Within r2SCAN, chalcopyrite GaAgSe₂ is found to have an α_a (300 K) of 13.5 10⁻⁶/K, an α_b (300 K) of 13.5 10⁻⁶/K and a lattice thermal expansion coefficient (1/c)(dc/dT) at 300 K of -6.2 10⁻⁶/K. When GaAgSe2 (I-42d) is measured, the linear thermal expansion coefficient is 6.5 10⁻⁶/K (chalcopyrite, 301 K, average over axes, X-ray powder diffraction) and the linear thermal expansion coefficient is -15 10⁻⁶/K (single crystal, along c).
hexagonal AgZr₅Sb₃ (P6₃/mcm, #193) was studied in r2SCAN, where its α_a (300 K) equals 8.3 10⁻⁶/K, its α_b (300 K) equals 8.3 10⁻⁶/K and its lattice thermal expansion coefficient (1/c)(dc/dT) at 300 K equals 12.7 10⁻⁶/K.
C54 TiSi₂ (Fddd, #70) was studied in r2SCAN, where its α_a (300 K) equals 9.7 10⁻⁶/K, its α_b (300 K) equals 11.0 10⁻⁶/K and its lattice thermal expansion coefficient (1/c)(dc/dT) at 300 K equals 8.0 10⁻⁶/K. When it is measured, the linear thermal expansion coefficient is 12.5 10⁻⁶/K.
tetragonal Ti₂MgO₄ (I4₁/a, #88) was studied in r²SCAN+U, where its α_a (300 K) equals 5.4 10⁻⁶/K, its α_b (300 K) equals 5.4 10⁻⁶/K and its lattice thermal expansion coefficient (1/c)(dc/dT) at 300 K equals 5.2 10⁻⁶/K.